Calculated properties

Within r²SCAN, Mn on Zr's site in monoclinic ZrO2 (P21/c) (net spin 4 μB at charge -1 and 5 μB at charge -2) (remark: this method missed its lab check) is found to have a (-1/-2) thermodynamic transition level above the valence band edge of 2.39 eV and a (-1/-2) thermodynamic transition level below the conduction band edge of 1.76 eV.
Within HSE06, Al on Ge's site next to S on Ge's site in diamond-cubic Ge (Fd-3m) (net spin 0 μB at charge +1 and 1 μB at charge 0) (remark: depends on the cell's size) is found to have a (+1/0) thermodynamic transition level above the valence band edge of 0.55 eV and a donor ionization energy (+1/0) of 0.25 eV.
Within DD-RSH-CAM, a Cu interstitial in molybdite (MoO<sub>3</sub>) (remark: a lower state may be missing; less sure for a partly filled d or f shell; a charge may not be stable; this method missed its lab check) is found to have a (+3/+2) thermodynamic transition level above the valence band edge of 1.10 eV and a (+3/+2) thermodynamic transition level below the conduction band edge of 3.55 eV.
Os on the Ti site in tetragonal SrTiO<sub>3</sub> (N↑ − N↓ equivalent to 0 μB at q = +4 and 1 μB at q = +3) was studied in HISS (remark: an unsure charge correction; depends on the cell's size; may include a distortion of the host itself; this method missed its lab check), where its (+4/+3) thermodynamic transition level above the valence band edge equals 0.77 eV and its (+4/+3) thermodynamic transition level below the conduction band edge equals 3.29 eV.
Within r²SCAN+rVV10 with HSE06 band edges, C on the Cd site in cubic CdTe (remark: spin-orbit coupling matters here, and is left out) is found to have a (+1/0) thermodynamic transition level above the valence band edge of 0.56 eV and a donor ionization energy (+1/0) of 1.01 eV.
As measured, CdS (P63mc) has a defect level below the conduction band of 28.6 meV (for Li, donor, interstitial) and a defect level below the conduction band of 28 meV, or 0.028 eV (for Li, donor, interstitial). Within HSE06 + a hydrogenic model with r²SCAN's band mass, a Li interstitial in hawleyite (CdS) (remark: a lower state may be missing; this method missed its lab check) is found to have a (+1/0) thermodynamic transition level above the valence band edge of 2.08 eV and a donor ionization energy (+1/0) of 0.03 eV.
Within DD-RSH-CAM, Ir on the C site in orthorhombic Si<sub>2</sub>CN<sub>4</sub> (Aea2) (remark: spin-orbit coupling matters here, and is left out; less sure for a partly filled d or f shell; the carriers may be the host's own; a charge may not be stable) is found to have a (+2/+1) thermodynamic transition level above the valence band edge of 0.55 eV, a (+2/+1) thermodynamic transition level below the conduction band edge of 6.91 eV, a (-2/-3) thermodynamic transition level above the valence band edge of 6.19 eV, a (-2/-3) thermodynamic transition level below the conduction band edge of 1.27 eV, a (-3/-4) thermodynamic transition level above the valence band edge of 7.02 eV and a (-3/-4) thermodynamic transition level below the conduction band edge of 0.44 eV.
The Se-H pair (Se<sub>As</sub>–H<sub>i</sub>) in zinc-blende GaAs (F-43m) (minimum-energy configuration at every charge state) was studied in HSE06 (remark: the pair may not be bound), where its (+2/0) thermodynamic transition level above the valence band edge equals 0.34 eV, its pressure coefficient of the (+2/0) transition level relative to the valence band maximum equals -35 meV/GPa and its ∂(E<sub>CBM</sub> − ε(+2/0))/∂P equals 153 meV/GPa.
Within DD-r²SCAN, S on As's site next to interstitial H in CuAu-I ordered InGaAs2 (P-4m2) (an ordered alloy, in its lowest form at each charge) (remark: the pair may not be bound; not checked against measurements) is found to have a (+2/0) thermodynamic transition level above the valence band edge of 0.23 eV, a pressure coefficient of the (+2/0) transition level relative to the valence band maximum of -31 meV/GPa and a ∂(E<sub>CBM</sub> − ε(+2/0))/∂P of 130 meV/GPa.
Within DD-PBE0 on r²SCAN geometries, one Y atom inserted into an a-C:H network containing 36% hydrogen (average of the lowest-energy sites of the cells) (remark: not checked against measurements; the glass is a bond-switching model; an electronic state is unsure; charge or spin leaves the guest in some cells) is found to have a (+2/+1) thermodynamic transition level above the valence band edge of 0.03 eV.
Within r²SCAN with HSE06 band edges, Se on the O site in bromellite (BeO) (remark: an unsure finite-size correction; the carriers may be the host's own; a charge may not be stable; the host's gap may be too narrow) is found to have a (+6/+4) thermodynamic transition level above the valence band edge of 0.33 eV and a (+6/+4) thermodynamic transition level below the conduction band edge of 9.23 eV.
Ir on the Ge site in cristobalite-like GeSe<sub>2</sub> (I-42d) was studied in DD-RSH-CAM (remark: spin-orbit coupling matters here, and is left out; less sure for a partly filled d or f shell), where its (+1/0) thermodynamic transition level above the valence band edge equals 0.74 eV, its donor ionization energy (+1/0) equals 2.11 eV, its acceptor ionization energy (0/-1) equals 1.32 eV and its (0/-1) thermodynamic transition level below the conduction band edge equals 1.53 eV.
Nb on the Si site in tetragonal HfSiO<sub>4</sub> (I4<sub>1</sub>/amd) was studied in r²SCAN with HSE06 band edges (remark: less sure for a partly filled d or f shell; the host's gap may be too narrow; this method missed its lab check), where its (+1/0) thermodynamic transition level above the valence band edge equals 4.84 eV, its donor ionization energy (+1/0) equals 2.40 eV, its acceptor ionization energy (0/-1) equals 5.75 eV and its (0/-1) thermodynamic transition level below the conduction band edge equals 1.49 eV.
The Sc-vacancy pair (Sc<sub>Hf</sub>–Va<sub>O</sub>) in HfZrO<sub>4</sub> (Pc) (O position, neighbour shell 2 Hf + 1 Zr averaging 2.11 Å, spin moment 0 μB at q = +1, 1 μB at q = 0) was studied in HSE06, where its (+1/0) thermodynamic transition level above the valence band edge equals 4.09 eV and its donor ionization energy (+1/0) equals 1.53 eV.
Within r²SCAN with HSE06 band edges, interstitial Pt in CuAu-ordered GaAlAs2 (P-4m2) (an ordered alloy) (remark: a lower state may be missing; spin-orbit coupling matters here, and is left out; less sure for a partly filled d or f shell) is found to have a (+1/0) thermodynamic transition level above the valence band edge of 0.27 eV and a donor ionization energy (+1/0) of 1.58 eV.
Within r²SCAN+rVV10+SOC, substitutional defect Nb_In in an unsupported InSe sheet one monolayer thick (remark: such values missed their lab check) is found to have a (+2/+1) thermodynamic transition level above the valence band edge of -0.32 eV, a (+2/+1) thermodynamic transition level below the conduction band edge of 2.37 eV, an ε(+2/+1) vs. vacuum of -6.56 eV, a (+1/0) thermodynamic transition level above the valence band edge of 0.56 eV, a donor ionization energy (+1/0) of 1.49 eV and an ε(+1/0) vs. vacuum of -5.68 eV.
a freestanding 2H-phase WSe<sub>2</sub> monolayer with one Se atom replaced by P under 2% in-plane biaxial compression was studied in r²SCAN+rVV10 (remark: depends on the cell's size; a carrier spreads over the cell; such values missed their lab check), where its acceptor ionization energy (0/-1) equals 0.44 eV, its (0/-1) thermodynamic transition level below the conduction band edge equals 1.32 eV and its ε(0/-1) vs. vacuum equals -4.82 eV.
The Mg-P pair (Mg<sub>Si</sub>–P<sub>C</sub>) in 4H-SiC (P6<sub>3</sub>mc) (on the quasi-cubic site of C and the quasi-cubic site of Si, net spin 1 μB at charge 0 and 0 μB at charge -1) was studied in HISS (remark: this method missed its lab check), where its acceptor ionization energy (0/-1) equals 1.13 eV and its (0/-1) thermodynamic transition level below the conduction band edge equals 2.55 eV.
Within r²SCAN, Hf on La's site next to Y on La's site in hexagonal La2O3 (P-3m1) (in its lowest form at each charge) (remark: its two charges lie on unlike sites or axes; not checked against measurements) is found to have a (+1/0) thermodynamic transition level above the valence band edge of 4.09 eV, a pressure coefficient of the (+1/0) transition level relative to the valence band maximum of 25 meV/GPa and a ∂(E<sub>CBM</sub> − ε(+1/0))/∂P of -23 meV/GPa.
Within G0W0 from r²SCAN + r²SCAN+rVV10 relaxation energies, Au on the In site in cubic In<sub>3</sub>AlAs<sub>4</sub> (P-43m) (alloy with an ordered atomic arrangement) (remark: spin-orbit coupling matters here, and is left out; less sure for a partly filled d or f shell; not converged with the cell's size; not checked against measurements) is found to have an acceptor ionization energy (0/-1) of 0.64 eV.
Substitutional Na in cubic C (Fd-3m) (net spin moment: 0 μB for charge +1, 1 μB for charge 0, metastable defect configuration for charge 0) was studied in r²SCAN (remark: the spin is unsure; may be a broken-symmetry spin state; this method missed its lab check), where its (+1/0) thermodynamic transition level above the valence band edge equals 1.20 eV and its donor ionization energy (+1/0) equals 3.15 eV.
Within HSE06, As-for-Sn substitution in a freestanding 1T-phase SnSe<sub>2</sub> monolayer (remark: such values missed their lab check) is found to have a (+1/0) thermodynamic transition level above the valence band edge of 0.49 eV, a donor ionization energy (+1/0) of 1.04 eV, an ε(+1/0) vs. vacuum of -6.09 eV, an acceptor ionization energy (0/-1) of 0.89 eV, a (0/-1) thermodynamic transition level below the conduction band edge of 0.63 eV and an ε(0/-1) vs. vacuum of -5.69 eV.
Within G0W0 from r²SCAN + r²SCAN relaxation energies, Ru on Zr's site in PbZrO3 (Pbam) (remark: less sure for a partly filled d or f shell; the host's gap is unsure; not converged with the cell's size; not checked against measurements) is found to have a (-1/-2) thermodynamic transition level above the valence band edge of 3.05 eV.
Within HSE06, the S-Sr pair (S<sub>O</sub>–Sr<sub>Hf</sub>) in monoclinic HfO<sub>2</sub> (P2<sub>1</sub>/c) (minimum-energy configuration at every charge state) (remark: its two charges lie on unlike sites or axes; not checked against measurements) is found to have a (0/-2) thermodynamic transition level above the valence band edge of 2.63 eV, a pressure coefficient of the (0/-2) transition level relative to the valence band maximum of 6 meV/GPa and a ∂(E<sub>CBM</sub> − ε(0/-2))/∂P of -6 meV/GPa.
Within HSE06, Ba on In's site in InAl7N8 (Cm) (an ordered alloy) (remark: the host's gap may be too narrow; not checked against measurements) is found to have a (+1/0) thermodynamic transition level above the valence band edge of 1.05 eV, a donor ionization energy (+1/0) of 3.49 eV, an acceptor ionization energy (0/-1) of 1.75 eV and a (0/-1) thermodynamic transition level below the conduction band edge of 2.79 eV.
Within HSE06, the vacancy-vacancy pair (Va<sub>Te</sub>–Va<sub>Zn</sub>) in cubic ZnTe (F-43m) (minimum-energy configuration at every charge state) (remark: not checked against measurements) is found to have a (0/-2) thermodynamic transition level above the valence band edge of 1.67 eV, a pressure coefficient of the (0/-2) transition level relative to the valence band maximum of -108 meV/GPa and a ∂(E<sub>CBM</sub> − ε(0/-2))/∂P of 217 meV/GPa.
Co-for-Zr substitution in a freestanding 1T-phase ZrSe<sub>2</sub> monolayer was studied in rev-vdW-DF2 (remark: such values missed their lab check), where its (-1/-2) thermodynamic transition level above the valence band edge equals 1.35 eV, its (-1/-2) thermodynamic transition level below the conduction band edge equals -0.89 eV and its ε(-1/-2) vs. vacuum equals -4.41 eV.
A W interstitial in rhombohedral Bi<sub>2</sub>Te<sub>3</sub> (R-3m) was studied in HSE06 (remark: a lower state may be missing; spin-orbit coupling matters here, and is left out; less sure for a partly filled d or f shell; this method missed its lab check), where its (+3/0) thermodynamic transition level above the valence band edge equals 0.77 eV and its (+3/0) thermodynamic transition level below the conduction band edge equals 0.09 eV.
Within r²SCAN, Pb on Ga's site in β-Ga2O3 (C2/m) (on the Ga site with 6 O neighbours at a mean 2.00 Å, net spin 1 μB at charge 0 and 0 μB at charge -1) (remark: one charge is never the lowest (negative U); this method missed its lab check) is found to have an acceptor ionization energy (0/-1) of 2.50 eV and a (0/-1) thermodynamic transition level below the conduction band edge of 0.52 eV.
A B interstitial in galena (PbS) (Fm-3m) was studied in r²SCAN+rVV10 with HSE06 band edges (remark: a lower state may be missing; spin-orbit coupling matters here, and is left out; this method missed its lab check), where its (+3/+1) thermodynamic transition level above the valence band edge equals 0.69 eV and its (+3/+1) thermodynamic transition level below the conduction band edge equals 0.12 eV.
Cl adatom (on Se face) on free-standing Janus 2H-WSSe monolayer was studied in dielectric-dependent range-separated hybrid r²SCAN (remark: depends on the cell's size; a charge is only barely stable; such values missed their lab check), where its (+1/0) thermodynamic transition level above the valence band edge equals 0.02 eV, its donor ionization energy (+1/0) equals 2.74 eV and its ε(+1/0) vs. vacuum equals -6.09 eV.
free-standing GaTe monolayer with an Ni adatom was studied in HSE06 (remark: the same atoms are lower as another defect; such values missed their lab check), where its (+1/0) thermodynamic transition level above the valence band edge equals 0.81 eV, its donor ionization energy (+1/0) equals 1.36 eV, its ε(+1/0) vs. vacuum equals -4.92 eV, its acceptor ionization energy (0/-1) equals 2.30 eV, its (0/-1) thermodynamic transition level below the conduction band edge equals -0.13 eV and its ε(0/-1) vs. vacuum equals -3.43 eV.